{"formula": "CrKP2Se7", "sg": "C2, no. 5", "xc": "r2SCAN+rVV10", "band centre from the valence band top (filled shells, Se 4p) [eV]": -2.44}